Calculated properties

a Ga vacancy near the interface of Si3N4 on the polar faces of Al0.25Ga0.75N (5.8 Å from interface 1 toward the Al0.25Ga0.75N bulk, metal-polar (0001) Al0.25Ga0.75N/Si3N4 boundary, bonds to 4 N) was studied in TASK (remark: one site in one model; the defect moves or rebonds away from this site; the same calculation in HSE06 missed its lab check), where its effective electron correlation energy, U_eff, of the defect in charge state +3 equals 0.77 eV.
Within HISS, V_O near the SiO2/Si(111) interface (z = 2.2 Å into a-SiO2 (z = 0 at interface 2), bonding neighbors: 2 Si) (remark: one site in one model; the carrier is trapped on other atoms nearby; its rebonding leaves an atom further out short of a bond; the same calculation in HSE06 missed its lab check) is found to have an effective electron correlation energy, U_eff, of the defect in charge state +1 of -0.85 eV.